[DFT-r2SCAN] BaAg4Al in P-6m2, #187: average Ba Bader charge = 1.24 e, average Ag Bader charge = -0.47 e, average Al Bader charge = 0.63 e
[DFT-r2SCAN] Sr3Zn2Ge4 in C2/m, #12: Bader volume averaged over Sr sites = 20.2 Å^3, Bader volume averaged over Zn sites = 20.8 Å^3, Bader volume averaged over Ge sites = 29.7 Å^3
[DFT-r2SCAN] Ti3NbAl3 in P63/m: V_zz at the Ti nucleus = -3.32 ×10²¹ V/m², Ti quadrupolar asymmetry parameter η_Q = 0.18, magnitude of the Ti quadrupole coupling constant = 19.8 MHz, highest Ti NQR frequency = 4.24 MHz, V_zz at the Nb nucleus = 5.39 ×10²¹ V/m², Nb quadrupolar asymmetry parameter η_Q = 0.00
[r2SCAN+U] SrFe2(SO3)4 in P2/m, #10: S–O nearest-neighbor distance = 1.51 Å, Fe–O nearest-neighbor distance = 1.98 Å, Sr–O nearest-neighbor distance = 2.62 Å
[DFT-r2SCAN] BaMg7Al5 in Imm2, #44: shortest Al–Al bond length = 2.82 Å, Mg–Al nearest-neighbor distance = 2.89 Å, shortest Mg–Mg bond length = 2.92 Å, Ba–Mg nearest-neighbor distance = 3.50 Å
[DFT-r2SCAN] Li3Ce2NpSe6 in C2/m, #12: net spin moment = 0.00 Bohr magnetons per atom
[r2SCAN+rVV10] CaGd2Te4 in P2/m, #10: mean atomic volume = 34.7 A^3/atom
[DFT-r2SCAN] Ta2Nb5W5 in C2/m: V_zz at the Ta nucleus = 6.47 ×10²¹ V/m², Ta quadrupolar asymmetry parameter η_Q = 0.02, magnitude of the Ta quadrupole coupling constant = 496 MHz, highest Ta NQR frequency = 106 MHz